Crystal, Case, Method, Remark, "Bader charge on the adsorbate (net, positive for electron loss) [e]", Adsorption-induced vacuum level shift [eV]
"SiH3(NMe2) adsorbed on Si0.5Ge0.5(100)-(2×1), with one H on each dimer atom", associative (non-dissociative) adsorption at 0.82 nm⁻², r²SCAN+rVV10, one random arrangement of the alloy, -0.01, -0.16